Computed values

We ran DFT (r2SCAN) on Na6OsO6 (R-3, #148) and found that its in-plane electron effective mass m*ab is 9.6 m_0 and its electron effective mass along c is 13 m_0. When Li2SmSbS4 (P2/m) is calculated with DFT (r2SCAN), the electron m* (∥ b) is 0.21 m_0, the electron effective mass in a direction tilted 6 degrees from the c axis is 0.68 m_0 and the electron effective mass at 6° from the normal to the bc plane is 2.4 m_0. When CsRbAu4P2 (I-4m2, #119) is calculated with r2SCAN+rVV10, the in-plane electron effective mass m*ab is 0.18 m_0 and the electron effective mass along c is 4.7 m_0. We ran r2SCAN+rVV10 on KP15 (P-1, #2) and found that its me* at 20° from [1−10] is 0.61 m_0, its me* at 20° from [111] is 1.3 m_0 and its me* at 15° from [11−1] is 1.9 m_0.